Computed values

| compound | space group | case | method | remark | result |
|---|---|---|---|---|---|
| CoI2 | - | sheet | rSCAN | - | largest atomic spin magnetic moment 2.442 μ_B |
| NbVO5 | Cm | - | r2SCAN | - | direction-averaged hole mass mh (harmonic mean) 2.154 m_e |
| Mo2S2SeTe | P3m1 | - | LDA | - | average volume per atom 19.1 Å³/atom |
| SnS | - | sheet, on the lattice of SnSe | r2SCAN | doubtful: it relaxed to a cell whose proportions differ from the given one's by over 8% | CBM depth below vacuum 3.14 eV |